monoclinic AlB$_{2}$N$_{2}$P in Cm, #8, v$_{\mathrm{P}}$[0] defect, supercell size: 36 atoms | r2SCAN+D3(BJ) (remark: doubtful) | net magnetic moment of the simulation cell (spin only) 0.333 μB | highest spin moment of any atom 0.046 μB
Mo$_{4}$Se$_{4}$TeS$_{3}$, sheet | PBEsol (remark: doubtful) | IP 5.27 eV